DFT results

DFT (PBE) predicts that a 2D sheet of ZnAl$_2$P$_2$I$_2$ has a mean 2D Young's modulus of 21.67 N/m.
DFT (PBEsol) predicts that a 2D sheet of AlB$_3$P$_4$ has a mean 2D Young's modulus of 99.71 N/m.
DFT (PBE) predicts that a 2D sheet of MoS$_2$ has a mean 2D Young's modulus of 123.8 N/m.
DFT (PBE) predicts that a 2D sheet of SnSe$_2$ has a mean 2D Young's modulus of 56.94 N/m.
DFT (PBE) predicts that a 2D sheet of ordered Sn$_{0.5}$Si$_{0.5}$SSe has a mean 2D Young's modulus of 72.84 N/m.
SevenNet-l3i5 (machine-learned potential) gives a 2D sheet of H$_2$MnO$_2$ a mean 2D Young's modulus of 44.18 N/m.
DFT (PBEsol) gives a 2D sheet of ordered AlTe$_{0.5}$S$_{0.5}$ a mean 2D Young's modulus of 66.97 N/m.
PET-OMat-S (machine-learned potential) predicts that a 2D sheet of HAlSO has a mean 2D Young's modulus of 140.2 N/m.
PET-MAD-S 1.6 (machine-learned potential) gives a 2D sheet of BN a mean 2D Young's modulus of 246.7 N/m.
GFN1-xTB (tight binding) gives a 2D sheet of B$_6$PN$_5$ a mean 2D Young's modulus of 219.3 N/m.
DFT (r2SCAN) predicts that a sheet of Ga2SeS has a mean 2D Young's modulus of 82.73 N/m.
MACE-MPA-0 (machine-learned potential) gives a 2D sheet of ordered In$_{0.25}$Ga$_{0.75}$Se a mean 2D Young's modulus of 58.48 N/m and an E$_{mix}$ (reference: InSe and GaSe sheets of the same type) of 12.29 meV per atom.